DFT results

Within r²SCAN+rVV10, the reaction SiH3CH3(g) → SiH2CH3* + H* (dissociative adsorption; SiH2CH3 goes to the P atom and H to the Si atom) at the two atoms of one dimer (bare Si and bare P) on 2×1-reconstructed clean Si(001) (2.36 nm² simulation cell) is found to have a TS distance between the Si and P atoms that become bonded of 2.78 Å, a TS distance between the H and Si atoms that become bonded of 1.59 Å, a R(Si-H) in the transition-state geometry, bond broken of 1.75 Å and a lower bound on the TS imaginary frequency of 151 cm^-1.